Task: estimate the r2SCAN+rVV10 result for one CO2 molecule in densified vitreous SiO2 (static geometry at the minimum-energy site of one simulation cell, centre 2.66 Å from the closest atom of the guest-free glass, closest contact C···O = 2.73 Å) (remark: the glass is a bond-switching model).
Answer: guest harm. vib. freq. (highest, glass fixed) 2410 cm⁻¹, 2nd highest harmonic frequency of the guest (host atoms fixed) 1350 cm⁻¹, 3rd highest harmonic frequency of the guest (host atoms fixed) 640 cm⁻¹, 4th highest harmonic vibrational wavenumber of the guest in the rigid glass 630 cm⁻¹, 5th highest harmonic vibrational wavenumber of the guest in the rigid glass 200 cm⁻¹ and 6th highest harmonic vibrational wavenumber of the guest in the rigid glass 120 cm⁻¹

Q: What does r2SCAN+rVV10 give for one H2 molecule in hydrogenated silicon nitride glass (SiN:H, H atomic fraction 20%) represented by Si44N62H26 (at rest in the deepest energy well of a single cell, centered 2.2 Å from the closest atom of the undisturbed matrix, with a closest H–H contact of 2.15 Å) (remark: the glass is a bond-switching model)?
A: The guest harm. vib. freq. (highest, glass fixed) is 4320 cm⁻¹, the 2nd highest harmonic frequency of the guest (host atoms fixed) is 470 cm⁻¹, the 3rd highest harmonic frequency of the guest (host atoms fixed) is 410 cm⁻¹, the 4th highest harmonic vibrational wavenumber of the guest in the rigid glass is 340 cm⁻¹, the 5th highest harmonic vibrational wavenumber of the guest in the rigid glass is 320 cm⁻¹ and the 6th highest harmonic vibrational wavenumber of the guest in the rigid glass is 210 cm⁻¹.

Task: estimate the r2SCAN+rVV10 result for one HCl molecule in organosilicate glass (SiCOH) with CH3/Si = 1 (Si22C22O33H66 model) (at the saddle point for passage through one cell's bottleneck, whose centre lies 1.66 Å from the closest atom of the undistorted glass network, closest approach 1.85 Å between H and H) (remark: the glass is a bond-switching model; a lower path may be missing).
Answer: guest harm. vib. freq. (highest, glass fixed) 2890 cm⁻¹, 2nd highest harmonic frequency of the guest (host atoms fixed) 180 cm⁻¹, 3rd highest harmonic frequency of the guest (host atoms fixed) 170 cm⁻¹, 4th highest harmonic vibrational wavenumber of the guest in the rigid glass 110 cm⁻¹ and 5th highest harmonic vibrational wavenumber of the guest in the rigid glass 50 cm⁻¹

Q: What does r2SCAN+rVV10 give for one NO molecule in a-SiCN:H with 39 at.% H (modeled as Si36N22C28H54) (static geometry at the minimum-energy site of one simulation cell, centre 2.31 Å from the closest atom of the guest-free glass, closest contact N···H = 2.27 Å) (remark: the glass is a bond-switching model; the search can miss sites where the gas takes an electron or reacts)?
A: The guest harm. vib. freq. (highest, glass fixed) is 1920 cm⁻¹, the 2nd highest harmonic frequency of the guest (host atoms fixed) is 200 cm⁻¹, the 3rd highest harmonic frequency of the guest (host atoms fixed) is 150 cm⁻¹, the 4th highest harmonic vibrational wavenumber of the guest in the rigid glass is 110 cm⁻¹, the 5th highest harmonic vibrational wavenumber of the guest in the rigid glass is 90 cm⁻¹ and the 6th highest harmonic vibrational wavenumber of the guest in the rigid glass is 70 cm⁻¹.

Task: estimate the r2SCAN+rVV10 result for one CO molecule in a-SiCN:H with 21 at.% H (modeled as Si46N32C26H28) (static geometry at the minimum-energy site of one simulation cell, centre 2.15 Å from the closest atom of the guest-free glass, closest contact O···H = 2.08 Å) (remark: the glass is a bond-switching model; for the intact gas, which may also react with the glass).
Answer: guest harm. vib. freq. (highest, glass fixed) 2140 cm⁻¹, 2nd highest harmonic frequency of the guest (host atoms fixed) 240 cm⁻¹, 3rd highest harmonic frequency of the guest (host atoms fixed) 190 cm⁻¹, 4th highest harmonic vibrational wavenumber of the guest in the rigid glass 160 cm⁻¹, 5th highest harmonic vibrational wavenumber of the guest in the rigid glass 130 cm⁻¹ and 6th highest harmonic vibrational wavenumber of the guest in the rigid glass 100 cm⁻¹

Task: estimate the r2SCAN+rVV10 result for one H2O molecule in low-k organosilicate glass (SiCOH) with a 2:3 CH3:Si ratio (Si27C18O45H54 supercell) (saddle point at a single cell's diffusion bottleneck, whose center is 1.61 Å from the closest atom of the guest-free glass, closest contact d(H–O) = 2.07 Å) (remark: the glass is a bond-switching model; a lower path may be missing).
Answer: guest harm. vib. freq. (highest, glass fixed) 3860 cm⁻¹, 2nd highest harmonic frequency of the guest (host atoms fixed) 3700 cm⁻¹, 3rd highest harmonic frequency of the guest (host atoms fixed) 1620 cm⁻¹, 4th highest harmonic vibrational wavenumber of the guest in the rigid glass 430 cm⁻¹, 5th highest harmonic vibrational wavenumber of the guest in the rigid glass 340 cm⁻¹ and 6th highest harmonic vibrational wavenumber of the guest in the rigid glass 190 cm⁻¹

Task: estimate the r2SCAN+rVV10 result for one CH4 molecule in OH-containing amorphous SiO2 (OH/Si molar ratio 1/6, cell composition Si36O75H6) (static geometry at the minimum-energy site of one simulation cell, centre 3.13 Å from the closest atom of the guest-free glass, closest contact H···O = 2.43 Å) (remark: the glass is a bond-switching model).
Answer: 7th highest harmonic vibrational wavenumber of the guest in the rigid glass 1320 cm⁻¹, 8th highest harmonic vibrational wavenumber of the guest in the rigid glass 1320 cm⁻¹, 9th highest harmonic vibrational wavenumber of the guest in the rigid glass 1310 cm⁻¹, 10th highest harmonic vibrational wavenumber of the guest in the rigid glass 250 cm⁻¹, 11th highest harmonic vibrational wavenumber of the guest in the rigid glass 220 cm⁻¹ and 12th highest harmonic vibrational wavenumber of the guest in the rigid glass 180 cm⁻¹

Task: estimate the r2SCAN+rVV10 result for one HF molecule in amorphous SiBCN with 8 at.% H (Si28B24N54C8H10 model) (at one cell's bottleneck, in a ring of 5 Si, 4 B, 1 C and 8 N atoms, centred 1.73 Å from the nearest atom of the undisturbed glass, closest contact F to H 1.79 Å, at the transition state) (remark: the glass is a bond-switching model; for the intact gas, which may also react with the glass).
Answer: guest harm. vib. freq. (highest, glass fixed) 3470 cm⁻¹, 2nd highest harmonic frequency of the guest (host atoms fixed) 760 cm⁻¹, 3rd highest harmonic frequency of the guest (host atoms fixed) 290 cm⁻¹, 4th highest harmonic vibrational wavenumber of the guest in the rigid glass 200 cm⁻¹ and 5th highest harmonic vibrational wavenumber of the guest in the rigid glass 160 cm⁻¹

Q: What does r2SCAN+rVV10 give for one Ar atom in amorphous silicon oxycarbide with 9% C and no H (modelled as Si42C10O64) (at one cell's bottleneck, in a ring of 10 Si, 1 C and 9 O atoms, centred 2.33 Å from the nearest atom of the undisturbed glass, closest contact Ar to O 2.57 Å, at the transition state) (remark: the glass is a bond-switching model)?
A: The guest harm. vib. freq. (highest, glass fixed) is 270 cm⁻¹ and the 2nd highest harmonic frequency of the guest (host atoms fixed) is 110 cm⁻¹.

Task: estimate the r2SCAN+rVV10 result for one N2 molecule in phosphosilicate glass (PSG) with P:Si = 1:8 (Si32P4O74 model) (transition state at the bottleneck of one cell, in a ring of 6 Si, 1 P and 7 O atoms, centered 1.99 Å from the nearest atom of the unperturbed glass, shortest contact N–O 2.55 Å) (remark: the glass is a bond-switching model).
Answer: guest harm. vib. freq. (highest, glass fixed) 2490 cm⁻¹, 2nd highest harmonic frequency of the guest (host atoms fixed) 300 cm⁻¹, 3rd highest harmonic frequency of the guest (host atoms fixed) 240 cm⁻¹, 4th highest harmonic vibrational wavenumber of the guest in the rigid glass 170 cm⁻¹ and 5th highest harmonic vibrational wavenumber of the guest in the rigid glass 150 cm⁻¹

Task: estimate the r2SCAN+rVV10 result for one triplet O2 molecule in amorphous SiOCN with 11 at.% H (Si40O40N18C10H14 model) (at one cell's bottleneck, in a ring of 10 Si, 4 C and 6 O atoms, centred 1.34 Å from the nearest atom of the undisturbed glass, closest contact O to H 2.14 Å, at the transition state) (remark: the glass is a bond-switching model; the search can miss sites where the gas takes an electron or reacts; the barrier is only a lower bound for its path).
Answer: guest harm. vib. freq. (highest, glass fixed) 1610 cm⁻¹, 2nd highest harmonic frequency of the guest (host atoms fixed) 230 cm⁻¹, 3rd highest harmonic frequency of the guest (host atoms fixed) 190 cm⁻¹, 4th highest harmonic vibrational wavenumber of the guest in the rigid glass 150 cm⁻¹ and 5th highest harmonic vibrational wavenumber of the guest in the rigid glass 140 cm⁻¹

Q: What does r2SCAN+rVV10 give for one Kr atom in hydrogenated amorphous carbon (a-C:H) with 36% H (modelled as C96H54) (at one cell's lowest site, centred 2.65 Å from the nearest atom of the undisturbed glass, closest contact Kr to H 2.71 Å, at rest) (remark: the glass is a bond-switching model)?
A: The guest harm. vib. freq. (highest, glass fixed) is 90 cm⁻¹, the 2nd highest harmonic frequency of the guest (host atoms fixed) is 60 cm⁻¹ and the 3rd highest harmonic frequency of the guest (host atoms fixed) is 20 cm⁻¹.

Task: estimate the r2SCAN+rVV10 result for one CH4 molecule in hydrogenated amorphous silicon carbide (SiC:H) with 42% H (modelled as Si40C44H60) (at one cell's lowest site, centred 2.24 Å from the nearest atom of the undisturbed glass, closest contact H to H 2.03 Å, at rest) (remark: the glass is a bond-switching model).
Answer: 7th highest harmonic vibrational wavenumber of the guest in the rigid glass 1330 cm⁻¹, 8th highest harmonic vibrational wavenumber of the guest in the rigid glass 1310 cm⁻¹, 9th highest harmonic vibrational wavenumber of the guest in the rigid glass 1300 cm⁻¹, 10th highest harmonic vibrational wavenumber of the guest in the rigid glass 410 cm⁻¹, 11th highest harmonic vibrational wavenumber of the guest in the rigid glass 280 cm⁻¹ and 12th highest harmonic vibrational wavenumber of the guest in the rigid glass 260 cm⁻¹

Task: estimate the r2SCAN+rVV10 result for one Kr atom in amorphous HfSiO4 (at one cell's bottleneck, in a ring of 1 Hf, 5 Si and 6 O atoms, centred 1.86 Å from the nearest atom of the undisturbed glass, closest contact Kr to O 2.58 Å, at the transition state) (remark: a learned potential made the glass).
Answer: guest harm. vib. freq. (highest, glass fixed) 230 cm⁻¹ and 2nd highest harmonic frequency of the guest (host atoms fixed) 130 cm⁻¹

Q: What does r2SCAN+rVV10 give for one triplet O2 molecule in organosilicate glass (SiCOH) with 25% of its bridges as Si-CH2-Si (Si32C16O48H32 model) (static geometry at the minimum-energy site of one simulation cell, centre 2.62 Å from the closest atom of the guest-free glass, closest contact O···H = 2.57 Å) (remark: the glass is a bond-switching model; the search can miss sites where the gas takes an electron or reacts)?
A: The guest harm. vib. freq. (highest, glass fixed) is 1630 cm⁻¹, the 2nd highest harmonic frequency of the guest (host atoms fixed) is 80 cm⁻¹, the 3rd highest harmonic frequency of the guest (host atoms fixed) is 70 cm⁻¹, the 4th highest harmonic vibrational wavenumber of the guest in the rigid glass is 60 cm⁻¹, the 5th highest harmonic vibrational wavenumber of the guest in the rigid glass is 50 cm⁻¹ and the 6th highest harmonic vibrational wavenumber of the guest in the rigid glass is 40 cm⁻¹.

Q: What does r2SCAN+rVV10 give for one HF molecule in non-crystalline Si4O5N2 (transition state at the bottleneck of one cell, in a ring of 8 Si, 1 N and 7 O atoms, centered 2.34 Å from the nearest atom of the unperturbed glass, shortest contact H–O 1.80 Å) (remark: a learned potential made the glass; for the intact gas, which may also react with the glass; one of the path's saddles is unconfirmed, so the barrier may be too low; the top is approximate, as no saddle converged)?
A: The guest harm. vib. freq. (highest, glass fixed) is 3750 cm⁻¹, the 2nd highest harmonic frequency of the guest (host atoms fixed) is 650 cm⁻¹, the 3rd highest harmonic frequency of the guest (host atoms fixed) is 460 cm⁻¹, the 4th highest harmonic vibrational wavenumber of the guest in the rigid glass is 250 cm⁻¹ and the 5th highest harmonic vibrational wavenumber of the guest in the rigid glass is 100 cm⁻¹.

Q: What does r2SCAN+rVV10 give for one H2 molecule in non-crystalline Ta2O5 (at the transition state in the bottleneck of one simulation cell, within a ring of 5 Ta and 5 O, centered 1.48 Å from the nearest atom of the unperturbed glass, shortest contact H···O 2.12 Å) (remark: a learned potential made the glass)?
A: The guest harm. vib. freq. (highest, glass fixed) is 4480 cm⁻¹, the 2nd highest harmonic frequency of the guest (host atoms fixed) is 890 cm⁻¹, the 3rd highest harmonic frequency of the guest (host atoms fixed) is 610 cm⁻¹, the 4th highest harmonic vibrational wavenumber of the guest in the rigid glass is 430 cm⁻¹ and the 5th highest harmonic vibrational wavenumber of the guest in the rigid glass is 280 cm⁻¹.

Q: What does r2SCAN+rVV10 give for one H2O molecule in B- and P-doped silica glass with B:P:Si = 3:2:14 (simulated as Si28B6P4O75) (transition state at the bottleneck of one simulation cell, in a ring of 6 Si, 3 B, 1 P and 10 O atoms, centered 1.98 Å from the nearest atom of the unperturbed glass, shortest contact H–O 1.77 Å) (remark: the glass is a bond-switching model)?
A: The guest harm. vib. freq. (highest, glass fixed) is 3790 cm⁻¹, the 2nd highest harmonic frequency of the guest (host atoms fixed) is 3700 cm⁻¹, the 3rd highest harmonic frequency of the guest (host atoms fixed) is 1630 cm⁻¹, the 4th highest harmonic vibrational wavenumber of the guest in the rigid glass is 550 cm⁻¹, the 5th highest harmonic vibrational wavenumber of the guest in the rigid glass is 500 cm⁻¹ and the 6th highest harmonic vibrational wavenumber of the guest in the rigid glass is 380 cm⁻¹.